Cs2MgTe2 in Ibam | the study of doping limits (r2SCAN, against HSE06's band edges) | p-type doping limit above the valence-band top -0.03 eV
NaLu6Pt7(41-50) in R-3 | r2SCAN | surface energy 1.24 J/m²
CsCu3Co4Ge2O12 in P321 | r2SCAN+U | volume 12.2 Å³ per atom
hexagonal Nd(OH)3 | r2SCAN+rVV10 (remark: 4f moments left out) | net moment 0.00 μB per atom
BaSi in Cmcm | r2SCAN+rVV10 | net moment 0.00 μB per atom
ZrCu in P4/nmm | r2SCAN | mean energy of a set of vacancies 1.57 eV
AgTa2O6 in Pbcn | HSE06 | calculated least direct gap 2.34 eV
YThSi2 in Pmma, (001) surface | RPBE | adsorption energy of N by RPBE -1.28 eV
rock-salt TiN in Fm-3m, no spin | r2SCAN | density 5.42 g/cm³ | cohesive energy 6.68 eV/atom | states at Fermi level 0.407 per eV per atom [lab value: TiN (Fm-3m): density = 5.3 g/cm³ (listed as bulk density); TiN (NaCl type, Fm-3m): cohesive energy = 6.6 eV per atom]
Ni3Al2Si3(10-14) in R-3m, no spin | r2SCAN | work function 4.49 eV
Ta3Ni2Si in Fd-3m, (211) surface, no spin | r2SCAN | surface energy 2.84 J/m²
BaPtSb in P-6m2 | r2SCAN+rVV10 | density 8.57 g/cm³ | energy above competing phases -52 meV/atom | cohesive energy 4.79 eV/atom | states at Fermi level 0.60 per eV per atom
Sc7Hf12TiMo4N24 in P1 | r2SCAN | density 10.00 g/cm³ | energy above competing phases 17 meV/atom | cohesive energy 6.95 eV/atom | states at Fermi level 0.11 per eV per atom
Cr2Mo3O12 in R-3 | r2SCAN | energy of formation -2.20 eV per atom
Na2Zn2TeO6 in C2221 | HSE06 | calculated band gap 3.94 eV
Mg3WN4 in Pmn2_1 | r2SCAN+rVV10 | bulk modulus 132 GPa
Hf9NiGe4 in I4/mcm | a learned potential, on a structure that the potential relaxed and DFT didn't | volume by a learned potential, on a structure that it relaxed and DFT didn't 18.83 Å³ per atom | formation energy by a learned potential, on a structure that it relaxed and DFT didn't -0.587 eV per atom | energy above rivals by a learned potential, on a structure that it relaxed and DFT didn't 106 meV per atom
betaII-Li3VO4, gap: G0W0 | the Bethe-Salpeter equation (on r2SCAN's bands, from G0W0's gap) | calculated photon energy of the first bright exciton (counted from G0W0's gap) 4.56 eV
Ba2Bi2O5 in P2_1/m | r2SCAN+U | volume 21.5 Å³ per atom
YHf2VO8 in I-42m | r2SCAN | volume 11.6 Å³ per atom
Cu2CdGeO4(22-1) in C2/c | r2SCAN | surface energy 0.72 J/m²
MnFe3Pt5 in Cm | r2SCAN | energy of formation -0.33 eV per atom
NiW4S8 in P6_3mc | r2SCAN | energy of formation -0.78 eV per atom
Li5Ru4O12 in P2/m | HSE06 | calculated band gap 1.72 eV